First-principles data

We ran transition-state theory on rev-vdW-DF2//r2SCAN+rVV10 on the reaction MoO2Cl2 → MoO2Cl* + Cl* at a full inhibitor layer of hexafluoroacetylacetone (enol) (bound by Hhfac → C5HO2F6* + ½ H2; 2.8 per nm²) on bare TiN(100) slab (surface cell area 1.78 nm², p = 10 Pa) (remark: not checked against measurements; from a constrained structure, not a true saddle; its electronic state is in doubt; the top may be a constrained point on the way into the layer; with estimated vibrations) and found that its Arrhenius activation energy E_a with the adsorbed state as initial state, T = 400 °C is 1.35 eV, its log10 of the surface reaction rate constant relative to the adsorbed state, k in s⁻¹, T = 400 °C is 0.4, its log10 of the backward rate constant (s⁻¹) at 400 °C is 8.7 and its base-10 logarithm of the per-site forward rate in s⁻¹ at 400 °C, assuming no reverse reaction is -10.8.

We ran transition-state theory on optB88-vdW//r2SCAN+rVV10 on the reaction HfCl4 → HfCl3* + Cl* at a full inhibitor layer of octylphosphonic acid (bound by OctPO3H2 → PC8H18O3* + ½ H2; 5.4 per nm²) on bare tungsten(110) (surface cell area 1.48 nm², p = 10 Pa) (remark: not checked against measurements; a higher saddle may lie on the way; from a constrained structure, not a true saddle; includes a rearrangement of the surface; other bonds change too; the inhibitors move aside, over an unknown barrier; with estimated vibrations) and found that its log10(r_net / s⁻¹) per site at 150 °C, competing reactions neglected is -25.2, its log10(r_net / s⁻¹) per site at 250 °C, competing reactions neglected is -20.7 and its log10(r_net / s⁻¹) per site at 350 °C, competing reactions neglected is -17.5.

We ran ωB97M-V//r2SCAN+rVV10 on the reaction Hf(NEtMe)4 → HfC12H32N4(H)* (in which the surface's O-H bond parts, with what it took from the surface in brackets; Hf(NEtMe)4 = tetrakis(ethylmethylamido)hafnium) on a-HfO2 (6.7 OH/nm²) (1.19 nm² supercell) (remark: r2SCAN+rVV10 missed its lab check on barriers; one patch of a glass that a learned potential made) and found that its E_TS − E(separated reactants) is -1.65 eV.

When tricarbonyl(trimethylenemethane)ruthenium adsorbed on a full inhibitor layer of (dimethylamino)trimethylsilane (bound by SiMe3(NMe2) + H* → SiC3H9* + C2H7N; 2.5 per nm²) on hydroxylated SiO2(101) in the α-cristobalite phase with 4.9 single (Q³) silanol sites per nm² (surface cell area 1.63 nm², p = 10 Pa) is calculated with transition-state theory on rev-vdW-DF2//r2SCAN+rVV10 (remark: not checked against measurements; with estimated vibrations), the log₁₀ of the equilibrium fractional surface coverage of the undissociated molecule at 250 °C, reactions excluded is -10.6.

When the reaction MoF6 → MoF5* + F* on H-terminated Ru(0001) with one H atom in every fcc hollow (surface cell area 1.01 nm², p = 10 Pa) is calculated with transition-state theory on r2SCAN+rVV10 (remark: this method missed its lab check on sticking probabilities; a structure isn't fully relaxed; another reaction may be faster; the product can fall back, so it assumes a further step that takes 1 s; the saddle may be that of another motion), the log10(r_net / s⁻¹) per site at 150 °C, competing reactions neglected is -20.5, the log10(r_net / s⁻¹) per site at 250 °C, competing reactions neglected is -18.5, the log10(r_net / s⁻¹) per site at 350 °C, competing reactions neglected is -17.2 and the log10(r_net / s⁻¹) per site at 450 °C, competing reactions neglected is -16.2.

When bis(1-dimethylamino-2-propoxo)nickel adsorbed on amorphous Si3N4 with 4.3 NH2 and 4.3 NH per nm² (2.33 nm² cell) is calculated with r2SCAN+rVV10 (remark: not checked against measurements; a lower, reacted state exists; one patch of a glass that a learned potential made; the slab has a lower form), the energy of molecular adsorption, with negative values meaning bound is -1.20 eV.

We ran optB88-vdW//r2SCAN+rVV10 on the reaction MoCl5 → MoCl5* (between the inhibitors) at a full inhibitor layer of butanethiol (bound by BuSH → C4H9S* + ½ H2; 5.9 per nm²), less one molecule per cell, on bare copper(100) (1.01 nm² supercell) (remark: not checked against measurements; the adsorbed precursor is ionized, so this holds only at about one per cell; the inhibitors move aside, over an unknown barrier; the reference layer relaxed to a lower form; the top may be a constrained point on the way into the layer) and found that its ΔE‡ (from the adsorbed state) is 0.44 eV.